At the r²SCAN level, MgSiO3 (R32) (uniaxial ε_[1-100] = +2.4%, ε⊥ = 0) shows a theoretical smallest valence-to-conduction band gap at the same k-point of 5.593 eV. As measured, unstrained MgSiO3 (enstatite, Pbca) has a band gap of 8.8 eV (300 K, normal-incidence specular reflectance).